monoclinic HfO2 (space group P21/c), Si on Hf's site next to interstitial Li, charge 0, spin 1/2, about C1 symmetry by DD-PBE0 on HSE06 geometries (remark: this charge is never the stable one) -> total spin population on the Hf atoms 0.03 electrons, total spin population on the Li atoms 0.12 electrons, total spin population on the O atoms 0.32 electrons, total spin population on the Si atoms 0.53 electrons
ordered Hf0.5Zr0.5O2 (space group #7), Rh on the Hf site, polar orthorhombic phase, alternating Hf/Zr (001) layers, charge state 0, S = 1/2, approximately C1 symmetry by r2SCAN on HSE06 geometries -> total spin population on the Hf atoms 0.00 electrons, total spin population on the O atoms 0.32 electrons, total spin population on the Rh atoms 0.67 electrons, total spin population on the Zr atoms 0.01 electrons